Calculated properties

When LiGaO2 (P4/mmm, No. 123) (-0.8% uniaxial strain along [001]) is calculated with SevenNet-l3i5+D3(BJ) (machine-learned potential), the strain energy E_s is 0.778 meV per atom and the longitudinal stress in uniaxial tension (+) or compression (−) is -3.750 GPa.